First-principles data

| Crystal | Symmetry | System | Method | Remark | Result |
|---|---|---|---|---|---|
| tetragonal TaCaNO2 | P4mm, #99 | - | DFT-PBEsol | - | compression modulus 126 GPa |
| orthorhombic VCoO3 | Cmcm, #63 | - | DFT (r2SCAN) | - | magnetization M 0.8 μ_B/atom |
| tetragonal PbGe3 | P-4m2, #115 | constrained to the SnGe3 lattice | DFT (r2SCAN) | - | mean NN distance 2.518 Å; avg. NN distance at the Pb site (4 neighbors) 2.650 Å |
| tetragonal IrHf2 | I4/mmm, #139 | - | PET-MAD-S 1.6 (machine-learned potential) | without LO-TO splitting | highest-frequency Γ mode without LO–TO splitting 176 1/cm |
| Ir2InGa | P4/mmm | - | DFT (r2SCAN) | - | average volume per atom 15 Å^3/atom |
| Co3Al | Fm-3m | - | WC | - | magnetization M 1.0 μ_B/atom |
| trigonal WSeS | P-3m1, #164 | SL with (m, n) = (4, 4) | PET-OMAD-S+D3(BJ) (machine-learned potential) | - | average volume per atom 18 Å^3/atom |
| tetragonal GaAgPtPd | I4/mmm, #139 | (001) in-plane biaxial strain of -1% | DFT-PBEsol | without LO-TO splitting | highest-frequency Γ mode without LO–TO splitting 232 1/cm |
| tetragonal CuScSe2 | P-421m, #113 | - | hybrid DFT (HSE06) | - | elastic modulus C13 54.89 GPa; elastic modulus C33 97.35 GPa; elastic modulus C44 42.13 GPa; Poisson's ratio from the Hill-averaged bulk and shear moduli 0.280; longitudinal wave velocity of the polycrystalline aggregate 4.692 km/s; S-wave velocity of the polycrystalline material 2.595 km/s |
| tetragonal InKH2F4 | I422, #97 | - | mBEEF | - | E_f -2.0 eV per atom |
| triclinic SnGe7Si4 | P1, #1 | (001) in-plane biaxial strain of -1.6% | DFT (r2SCAN) | - | energy relative to the unstrained structure 7.014 meV atom⁻¹; average in-plane normal stress (+ tensile, − compressive) -3.181 GPa |
| trigonal Cu2LuBaGe2 | P-3m1, #164 | - | DFT-PBEsol | - | E_f -0.6 eV per atom |